Computed values

r²SCAN gives the (11-20) surface of LaPdCd in P-62m a surface energy of 1.01 J/m².
r²SCAN predicts that Ta₂BC in Cmcm has a bulk modulus of 301 GPa.
derived from AMSET without the carriers' screening of phonons (r2SCAN's bands fitted to HSE06's, with spin-orbit coupling), and from the phonons' Boltzmann equation (r2SCAN) gives Cu₂S in P4₃2₁2 a peak figure of merit with electrons at 600 K for the lattice scaled from 300 K of 0.741.
r2SCAN+rVV10 gives AlGa₃Sr₃ in Imm2 a volume of 28.9 Å³ per atom.
r²SCAN predicts that Co₃Fe₂ in I4/mmm has a width of the hyperbolic range of photon energy of 0.00 eV, a chroma C* of 4, a lightness L* of 75, a redness a* of 3, a yellowness b* of -2 and a least plasma energy over polarisations of 6.75 eV.
r2SCAN+rVV10, for the best-conducting or the mean polarisation predicts that Ba₄KO₅ in Immm has an energy of the lowest plasmon for the best-conducting or the mean polarisation of 2.05 eV.
r²SCAN gives monoclinic Cu₂SiS₃ in Cc a density of 3.99 g/cm³, an energy above competing phases of 6 meV/atom and a cohesive energy of 4.10 eV/atom. Measurements on Cu2SiS3 (Cc) find a density of 3.9 g/cm³ (monoclinic, low-temperature modification, experimental density).
r²SCAN gives the (101) surface of delta′-Ti2N in I41/amd a surface energy of 2.62 J/m².
strained cells' levels (r2SCAN, without spin-orbit coupling) predicts that CdMgTeS in P3m1 has a holes' deformation potential of 3.0 eV.
the Bethe-Salpeter equation (on r2SCAN's bands) gives MoDy₆O₁₂ in R3̄ a binding energy of the lowest singlet exciton by the Bethe-Salpeter equation of 0.926 eV, a height of the lowest singlet exciton above the lowest triplet of 244.1 meV and a separation of the lowest singlet from the first that isn't dark of 262 meV.
linear response in r2SCAN predicts that In3Se2S2 in C2/m has an electron-phonon coupling λ in r2SCAN, with any correction for spin-orbit coupling of 0.67.
r²SCAN gives SnZnN₂ in P3m1 an electronic permittivity of 7.56, a lowest optical vibration at Γ of 108 cm⁻¹, a highest vibration at Γ, with the longitudinal shift of 737 cm⁻¹ and a mean frequency of the polar vibrations of 229 cm⁻¹.
a photodiode's simulation (drift-diffusion, with HSE06's gap and carriers and r2SCAN's spectrum) gives Al₂SiTe in I4̄2d (remark: for evenly absorbed light, since the calculation absorbs none) a photodiode bandwidth of 37.72 GHz and a saturation current density of 15315.1 A/cm².
Boltzmann equation in r2SCAN+rVV10 predicts that Ca₃Se₂S in Cc has a ratio of the best direction's lattice thermal conductivity to the worst's at 300 K by the Boltzmann equation in r2SCAN of 1.16, a lattice thermal conductivity in its worst direction at 300 K by the Boltzmann equation in r2SCAN of 2.68 W/(m K), a mean width of the phonons, as a share of their frequency, at 300 K by the Boltzmann equation in r2SCAN of 1.75 %, a mean lattice thermal conductivity at 300 K by the Boltzmann equation in r2SCAN of 2.93 W/(m K) and a mean lattice thermal conductivity in r2SCAN with dispersion forces at 300 K in grains of 20 nm of 1.56 W/(m K).
an index that was given by hand predicts that AlSiCN in P3m1 (gap: HSE06, wavelength: 193, period: 100, width: 30, height: 150) (remark: with an index that was given by hand) has a wire-grid extinction ratio at 193 nm of 24.7 dB, a wire-grid transmittance at 193 nm of 17 %, a film's refractive index n at 193 nm of 4.20 and a film's extinction coefficient k at 193 nm of 0.71.
r²SCAN predicts that ErPm₃ in P6₃/mmc (remark: 4f moments left out) has a net magnetic moment of 0.00 μB per atom.
r²SCAN gives monoclinic Pt₃Si a volume of 14.9 Å³ per atom.
r²SCAN gives AgPtCa₂(101̄) surface in P2₁/m a surface energy of 0.73 J/m².
r2SCAN+rVV10 gives InBa₂O₃I in P4/nmm a free path beyond which half of the heat is carried at 300 K by the Boltzmann equation in r2SCAN of 16.3 nm, a mean lattice thermal conductivity with one isotope of each element at 300 K by the Boltzmann equation in r2SCAN of 1.81 W/(m K), a share of the heat-carrying phonons' scattering that is by four-phonon collisions at 300 K by the Boltzmann equation in r2SCAN of 16.3 % and a lattice thermal conductivity in its best direction at 300 K by the Boltzmann equation in r2SCAN of 2.42 W/(m K).
QSGW gives In₃AgAs₂Se₂ in P4̄m2 a computed band gap of 0.64 eV.
an index that was given by hand predicts that PbBi2Te4 in R-3m (gap: HSE06, wavelength: 193, period: 100, width: 30, height: 150) (remark: with an index that was given by hand) has a wire-grid extinction ratio at 193 nm of 7.7 dB, a wire-grid transmittance at 193 nm of 21 %, a film's refractive index n at 193 nm of 1.00 and a film's extinction coefficient k at 193 nm of 1.43.
HSE06 predicts that Mg3ZnS4 in P-43m has a volume of 22.0 Å³ per atom.
r²SCAN gives Zn₂MgTe₃ in Cc a lattice thermal conductivity along a at 300 K by the Boltzmann equation in r2SCAN of 12.43 W/(m K), a lattice thermal conductivity along b at 300 K by the Boltzmann equation in r2SCAN of 11.57 W/(m K), a lattice thermal conductivity along c at 300 K by the Boltzmann equation in r2SCAN of 12.14 W/(m K), a free path beyond which half of the heat is carried at 300 K by the Boltzmann equation in r2SCAN of 406.5 nm, a mean lattice thermal conductivity with one isotope of each element at 300 K by the Boltzmann equation in r2SCAN of 12.25 W/(m K) and a share of the heat-carrying phonons' scattering that is by four-phonon collisions at 300 K by the Boltzmann equation in r2SCAN of 18.8 %.
r²SCAN gives LiNbO3-type ZnSnO3 in R3c a lattice thermal conductivity in its best direction at 300 K by the Boltzmann equation in r2SCAN of 8.74 W/(m K).
r²SCAN predicts that LiNbO3-type PbZnO3 in R3c has a formation energy of -1.22 eV per atom.
G0W0@r2SCAN, with spin-orbit coupling where it matters, averaged at 300 K, over all directions predicts that Zr₃SiO₈ in I4̄2m has a mean hole mass by G0W0 of 2.98 mₑ.
r2SCAN+rVV10 predicts that the (0001) surface of Al2SeS in P3m1 (remark: may be polar) has a surface energy of 0.13 J/m².
r2SCAN+rVV10 predicts that Hf₃N₄(302) surface in Pnma (remark: may be polar) has a surface energy of 2.32 J/m².
HSE06 with spin-orbit coupling, on the junction's k-mesh gives sodalite-type Mg₄P₆N₁₂S a computed band gap of the junction's crystal, with spin-orbit coupling of 6.35 eV.
revTPSS gives Fe₂YGe₂ in I4/mmm a formation energy of -0.53 eV per atom.
r²SCAN predicts that AlPrSi in I4₁md has a transmittance of daylight through a film 10 nm thick of 25 %, a plasmonic quality −ε1/ε2 at 633 nm of 0.00, a reflectance at 633 nm of 54 % and a contrast of the reflectance between polarisations at 633 nm of 3 points.
r²SCAN gives ZnNa₂SiTe₄ in I4̄2m a net magnetic moment of 0.00 μB per atom.